Simulation summary

According to ωB97X-D3(BJ), gaseous BiF5 (name: bismuth pentafluoride) has a zero-point energy of 0.271 eV, a lowest harmonic wavenumber of 80 cm-1 and a highest harmonic wavenumber of 644 cm-1.
According to r2SCAN, an O atom (bonded to 2 In, 1 Ga and 1 Zn; to 1 In, 1 Ga and 1 Zn without the defect; 3.60 Å from the defect) at an O vacancy holding one H (charge +1; as H on metal; the missing O was bonded to 1 In, 1 Ga and 2 Zn; nearest metals Ga at 2.0 Å, Zn at 2.2 Å, Zn at 2.4 Å, In at 3.0 Å and Ga at 3.1 Å) in InGaZnO4 with an amorphous structure (remark: not checked against measurements; a learned potential made the glass; without the cell's charged background, about 0.2 eV higher per unit of positive charge; with the core hole its sign may differ) has an initial-state O 1s binding-energy shift (relative to its element's mean in the defect-free film) of -0.24 eV and an initial-state O 1s binding-energy shift (relative to the same atom without the defect) of 0.49 eV.
According to ωB97M-V/C-PCM//B3LYP-D4, the aqueous cleavage of the Al-O bond of [Al(H2O)5-OH2]³⁺ by water (+3 explicit H2O, pure H2O, H2O exchange) (remark: this method missed its lab check; continuum solvation is poor at so high a charge) has a Gibbs energy of the reactant complex relative to the separated reactants (25 °C) of -46.5 kJ/mol, a Gibbs energy of the transition state relative to the separated reactants (Al-O breaks, 25 °C) of 8.4 kJ/mol and a Gibbs energy of the product complex relative to the separated reactants (25 °C) of -49.2 kJ/mol.
According to ωB97M-V//ωB97X-D3(BJ), gas-phase cleavage of GaH2(AsH3)⁺ into GaH2 and AsH3 with charge retention on AsH3 (remark: not checked against measurements) has a dissociation energy at 0 K of 4.08 eV.